Simulation summary

When V₃Te in No. 223 (wavelength: 790, thickness: 10) is calculated with r²SCAN, for the best-conducting or the mean polarisation (remark: above a zero of ε1 at 0.65 eV that is too damped to count), the lowest plasmon energy (best-conducting or mean polarization) is 20.97 eV.

We ran r²SCANh on InLuO₃ in No. 185 and found that its average volume per atom is 13.5 Å3/atom.

When Hf₄C₃Sb in No. 194 is calculated with G0W0@r²SCAN, the G0W0 quasiparticle lifetime of electrons 2 eV above the Fermi level is 9.7 fs, the electron inelastic mean free path λ at 2 eV in the G0W0 approximation is 3.9 nm and the electron inelastic mean free path λ at 5 eV in the G0W0 approximation is 0.9 nm.

When Ga₃Os in No. 136 is calculated with r²SCAN+rVV10, the computed E_g is 0.85 eV.

We ran r2SCAN meta-GGA on Hf₂Ge₃Si in No. 51 and found that its incompressibility is 124 GPa.

We ran r2SCAN meta-GGA on AlCd₂AgTe₄ in No. 121 and found that its average volume per atom is 32.9 Å3/atom.

When CuSi₂P₃ in No. 9 is calculated with PBEsol, with HSE06's band energies, the momentum relaxation time τ_m of electrons is 95 fs, the mobility of electrons along the most favourable axis, calculated with full matrix elements is 850 cm² V⁻¹ s⁻¹, the magnitude of the thermoelectric power α for electron doping of 10¹⁸ cm⁻³ within that model is 380 uV/K, the electron density-of-states effective mass (HSE06) is 0.65 m_0 and the weighted electron mobility μ(m*_DOS/m_e)^(3/2) is 230 cm² V⁻¹ s⁻¹.

We ran r2SCAN meta-GGA on GaY₃O₆ in No. 148 (temperature: 300) and found that its maximum directional lattice thermal conductivity at 300 K from the Boltzmann transport equation with r2SCAN is 8.77 W/m-K, its isotopically pure average lattice thermal conductivity at 300 K (r2SCAN, BTE) is 8.35 W/m-K, its fractional four-phonon contribution to the inverse lifetime of heat-carrying phonons at 300 K from Boltzmann transport theory at the r2SCAN level is 2.8 %, its κ-weighted median phonon MFP (r2SCAN, BTE, 300 K) is 59.2 nm, its lattice thermal conductivity κ_a at 300 K from r2SCAN BTE calculations is 8.77 W/m-K and its κ_L along b at 300 K (r2SCAN, phonon BTE) is 8.77 W/m-K.

When NiScBC in No. 129 is calculated with GGA-PBEsol, the net magnetization is 0.00 μ_B/atom.

We ran r²SCAN+U on Na4Fe(P3O9)2·4H2O in P-1 and found that its theoretical density is 2.58 g/cc and its E_compound − E_competing phases is 23 meV atom⁻¹.

When In₂Sc₂Se in No. 166 is calculated with r2SCAN meta-GGA, the width of the energy window where the principal components of Re ε differ in sign is 0.00 eV, the C* (CIE L*C*h) is 8, the perceptual lightness L* is 76, the a* is 4, the CIELAB b* is 7 and the smallest eigenvalue of the plasma frequency tensor is 3.59 eV.

When AlGaAg₂S₄ in No. 82 is calculated with HSE06 hybrid DFT, the E_form is -0.77 eV atom⁻¹.